First-principles data

* zinc-blende boron monoarsenide, As-on-B antisite adjacent to an As-on-B antisite, charge-state-specific ground-state geometry: HSE06 (remark: it may have changed its form; not checked against measurements) ΔEf at -2% biaxial strain in the (001) plane, lowest-energy defect orientation, q = 0 632 meV, ΔEf at +2% biaxial strain in the (001) plane, lowest-energy defect orientation, q = 0 -1110 meV